Calculated properties

crystal; case; functional; remark; 0 K thermochemical threshold energy [eV]
gas-phase ion-pair formation e⁻ + SnH3(OiPr) → SnH3⁻ + OiPr⁺ (rearranged) + e⁻; -; PBE0-D3(BJ)//ωB97X-D3(BJ); not checked against measurements; 6.97
electron-induced dipolar dissociation of gaseous InClI2 into I⁻ and InClI⁺; -; PBE0-D3(BJ)//ωB97X-D3(BJ); not checked against measurements; 7.34
electron-induced dipolar dissociation of gaseous SiHClI2 into H⁻ and SiClI2⁺; -; CCSD(T)//ωB97X-D3(BJ); not checked against measurements; 10.30
gas-phase ion-pair formation e⁻ + Si(OH)(OMe)3 → Si(OMe)3⁺ + OH⁻ + e⁻; -; ωB97M-V//ωB97X-D3(BJ); not checked against measurements; 10.19
the gas-phase dissociative electron attachment e⁻ + PbOCl2 → PbCl2⁻ + O; -; PBE0-D3(BJ)//ωB97X-D3(BJ); not checked against measurements; -0.93
gas-phase ion-pair formation e⁻ + MoCl(NCMe) → MoCl⁻ + MeCN⁺ + e⁻; NCMe: acetonitrile; B2GP-PLYP-D3(BJ)//ωB97X-D3(BJ); "not checked against measurements; a ground state's spin is unsure"; 12.44
gas-phase dissociative ionization e⁻ + Si(O)MeCl → SiMeCl + O⁺ + 2 e⁻; -; r²SCAN-D4//ωB97X-D3(BJ); not checked against measurements; 19.99
gas-phase dissociative ionization e⁻ + AsH(OMe) → As(OMe) + H⁺ + 2 e⁻; -; PBE0-D3(BJ)//ωB97X-D3(BJ); not checked against measurements; 16.42
ICl + Cl⁺ + 2e⁻ channel in the electron ionization of gas-phase ICl2; -; CCSD(T)//ωB97X-D3(BJ); not checked against measurements; 13.68
gas-phase dissociative ionization e⁻ + ZnH(OEt) → ZnH + OEt⁺ (rearranged) + 2 e⁻; -; B2GP-PLYP-D3(BJ)//ωB97X-D3(BJ); not checked against measurements; 10.04
gas-phase dissociative electron attachment e⁻ + TeCl(SMe) → TeCl⁻ + SMe; -; r²SCAN-D4//ωB97X-D3(BJ); not checked against measurements; -0.03
electron-induced cleavage of a free HfF2(OH)2 molecule into neutral HfF2(OH), the OH⁺ fragment ion and 2 outgoing electrons; -; r²SCAN-D4//ωB97X-D3(BJ); not checked against measurements; 18.60
gas-phase dissociative electron attachment e⁻ + SnMe3(SiMe3) → SnMe3⁻ + SiMe3; -; B2GP-PLYP-D3(BJ)//ωB97X-D3(BJ); not checked against measurements; 1.42
the gas-phase dissociative electron attachment e⁻ + ZnH(vinyl) → Zn(vinyl) + H⁻; -; B2GP-PLYP-D3(BJ)//ωB97X-D3(BJ); not checked against measurements; 2.81
gas-phase dissociative electron attachment e⁻ + Et2S2 → CH3CH2S⁻ + CH3CH2S; parent molecule: diethyl disulfide; B2GP-PLYP-D3(BJ)//ωB97X-D3(BJ); not checked against measurements; 0.88
gas-phase dissociative attachment of an electron to [LiCl]2 (ionic fragment: LiCl⁻, neutral fragment: LiCl); -; CCSD(T)//ωB97X-D3(BJ); not checked against measurements; 1.59